Computed values

According to r2SCAN, Cs2LiOsO6 (Fmm2) has a formation energy of -1.40 eV/atom. According to r2SCAN, Fe2AsS3 (P21) has a formation energy of -0.34 eV/atom. According to r2SCAN+rVV10, CaBe(OH)₄ (No. 9) has a formation energy of -1.91 eV/atom. According to r2SCAN+D4, HfNbI₅ (No. 2) has a formation energy of -0.83 eV/atom. According to r2SCAN, MnCuAl (No. 107) has a formation energy of -0.18 eV/atom. At the r2SCAN+U level, LiMnPO4 (Cmcm) shows a formation energy of -2.52 eV/atom. According to HSE06, Na₂PdH₄ (No. 123) has a formation energy of -0.32 eV/atom. According to HSE06, Cr₂O₃F (No. 38) has a formation energy of -2.25 eV/atom. At the r2SCAN level, Rb₂LiGdCl₆ (No. 225) shows a formation energy of -2.40 eV/atom. At the r2SCAN level, Li2AgTl (F-43m) shows a formation energy of -0.22 eV/atom. According to r2SCAN+rVV10, Li3BN2 (C2/c) has a formation energy of -0.96 eV/atom. Experimentally, Li3BN2 (phase not stated) has a formation enthalpy of -534.5 kJ/mol (298 K, oxide melt solution calorimetry). According to r2SCAN, La₂Pt₂Al (No. 127) has a formation energy of -1.06 eV/atom.